Computed values

With HSE, we obtain for substitutional B on the Ge site complexed with an interstitial F atom in zinc-blende Si0.5Ge0.5 (an ordered alloy, charge -1, spin 1/2, about Cs symmetry, nucleus: F with 1 Si at 1.65 Å, part of the defect, 2.24 Å from the atom with the most spin) (remark: this charge is never the stable one; probably depends on the cell's size; in a test radical the isotropic part was over 25% off the all-electron value) a ¹⁹F isotropic hfc constant of 420 MHz and an anisotropic hf coupling A_aniso of ¹⁹F (A∥ = A_iso + 2A_aniso) of 20.9 MHz.
With r2SCAN on HSE06 geometries, we obtain for substitutional F on the O site complexed with substitutional Sr on the Hf site in monoclinic HfO2 (space group P21/c) (charge 0, spin 1/2, on the O site with 3 Hf at a mean 2.08 Å, about C1 symmetry, nucleus: F with 2 Hf at 2.07 to 2.20 Å and 1 Sr at 2.30 Å, part of the defect, 3.09 Å from the atom with the most spin) (remark: this charge is never the stable one; in a test radical the isotropic part was over 25% off the all-electron value) a ¹⁹F isotropic hfc constant of -0.49 MHz and an anisotropic hf coupling A_aniso of ¹⁹F (A∥ = A_iso + 2A_aniso) of 1.63 MHz.
Calculations on substitutional F on the O site complexed with substitutional Y on the Hf site in zircon-type HfSiO4 (charge -1, spin 1/2, about Cs symmetry, nucleus: F with 1 Si at 1.95 Å, 1 Hf at 2.34 Å and 1 Y at 2.34 Å, part of the defect, 1.95 Å from the atom with the most spin) with r2SCAN on HSE06 geometries (remark: this charge is never the stable one; in a test radical the isotropic part was over 25% off the all-electron value) yield a ¹⁹F isotropic hfc constant of -6.13 MHz and an anisotropic hf coupling A_aniso of ¹⁹F (A∥ = A_iso + 2A_aniso) of 1.39 MHz.
With DD-PBE0 on HSE06 geometries, we obtain for substitutional F on the O site complexed with substitutional Ga on the Hf site in ordered Hf0.5Zr0.5O2 (space group Pc) (polar orthorhombic phase, Hf and Zr in alternate (001) planes, charge +1, spin 1/2, on the O site with 2 Hf and 1 Zr at a mean 2.11 Å, about C1 symmetry, nucleus: F with 1 Hf at 2.08 Å and 1 Zr at 2.21 Å, part of the defect, 2.66 Å from the atom with the most spin) (remark: a lower, rearranged state exists) a ¹⁹F isotropic hfc constant of -0.73 MHz, an anisotropic hf coupling A_aniso of ¹⁹F (A∥ = A_iso + 2A_aniso) of 11.3 MHz and a net unpaired spin inside the atomic Voronoi polyhedron of 0.004 electrons.
Calculations on substitutional F on the N site complexed with substitutional Mn on the Ga site in GaN (charge -1, spin 5/2, about C1 symmetry, nucleus: F with 2 Ga at 1.88 to 2.13 Å and 1 Mn at 2.09 Å, part of the defect, 2.09 Å from the atom with the most spin) with PBEsol on HSE06 geometries (remark: in a test radical the isotropic part was over 25% off the all-electron value) yield a ¹⁹F isotropic hfc constant of 91.7 MHz and an anisotropic hf coupling A_aniso of ¹⁹F (A∥ = A_iso + 2A_aniso) of 9.42 MHz.
With DD-PBE0 on HSE06 geometries, we obtain for substitutional B on the Mg site complexed with substitutional F on the O site in MgO (charge -1, spin 1/2, about Cs symmetry, nucleus: F with 4 Mg at 1.88 to 2.18 Å, part of the defect, 2.55 Å from the atom with the most spin) a ¹⁹F isotropic hfc constant of 49.6 MHz, an anisotropic hf coupling A_aniso of ¹⁹F (A∥ = A_iso + 2A_aniso) of 16.4 MHz and a net unpaired spin inside the atomic Voronoi polyhedron of 0.012 electrons.
Calculations on substitutional F on the O site complexed with substitutional N on the O site in hexagonal La2O3 (space group P-3m1) (charge -1, spin 1/2, on the O site with 6 La at a mean 2.73 Å and the O site with 4 La at a mean 2.39 Å, about Cs symmetry, nucleus: F with 6 La at 2.73 to 2.87 Å and 5 O at 3.02 to 3.10 Å, part of the defect, 5.04 Å from the atom with the most spin) with r2SCAN on HSE06 geometries (remark: this charge is never the stable one; the defect's images may have set the spin's place; in a test radical the isotropic part was over 25% off the all-electron value) yield a ¹⁹F isotropic hfc constant of 1.82 MHz and an anisotropic hf coupling A_aniso of ¹⁹F (A∥ = A_iso + 2A_aniso) of 3.36 MHz.
With DD-PBE0 on HSE06 geometries, we obtain for substitutional F on the O site complexed with substitutional F on the O site in α-quartz GeO2 (charge +1, spin 1/2, about C1 symmetry, nucleus: F with 1 Ge at 1.72 Å, part of the defect, 3.2 Å from the atom with the most spin) (remark: this charge is never the stable one) a ¹⁹F isotropic hfc constant of 3.66 MHz, an anisotropic hf coupling A_aniso of ¹⁹F (A∥ = A_iso + 2A_aniso) of 1.55 MHz and a net unpaired spin inside the atomic Voronoi polyhedron of 0.000 electrons.
With r2SCAN on HSE06 geometries, we obtain for substitutional F on the O site complexed with substitutional N on the O site in C-type Y2O3 (charge +1, spin 1/2, about C1 symmetry, nucleus: F with 4 Y at 2.33 to 2.53 Å, part of the defect, 2.96 Å from the atom with the most spin) (remark: in a test radical the isotropic part was over 25% off the all-electron value) a ¹⁹F isotropic hfc constant of -3.28 MHz and an anisotropic hf coupling A_aniso of ¹⁹F (A∥ = A_iso + 2A_aniso) of 3.07 MHz.
With DD-PBE0 on HSE06 geometries, we obtain for a substitutional S atom complexed with an interstitial F atom in Si (charge 0, spin 1/2, about Cs symmetry, nucleus: F with 1 Si at 1.62 Å, part of the defect, 3.24 Å from the atom with the most spin) (remark: probably depends on the cell's size; sensitive to the k-mesh; rough, as it's sensitive to the k-mesh) a ¹⁹F isotropic hfc constant of 36.6 MHz and an anisotropic hf coupling A_aniso of ¹⁹F (A∥ = A_iso + 2A_aniso) of 3.03 MHz.